Calculated properties

optB88-vdW predicts that a neutral S-on-Se antisite (SSe) (site 5 of 5) in Hf$_2$SSe$_5$Ta (P3m1, No. 156) (supercell size: 36 atoms, reference: pure elements) (remark: doubtful: it includes the strain energy of another functional's geometry) has an energy of formation of -0.76 eV. MACE-MPA-0+D3(BJ) (machine-learned potential) gives a neutral Zn-site vacancy (VZn) (site 3 of 3) in CdS$_3$SeZn$_3$ (Pmm2, No. 25) (supercell size: 32 atoms, reference: pure elements) an energy of formation of 3.09 eV. r²SCAN+SOC gives a neutral Ga vacancy (5-fold site) in Sr3Pt4Ga7 (P-1) (28-atom cell, from the pure elements) (remark: doubtful: it includes the strain energy of another functional's geometry) an energy of formation of 1.28 eV. r²SCAN+D3(BJ) gives a neutral In-on-Ga antisite (site 2 of 5) in In3Ga5Se6S2 (Pm) (32-atom cell, from the pure elements) an energy of formation of 0.08 eV.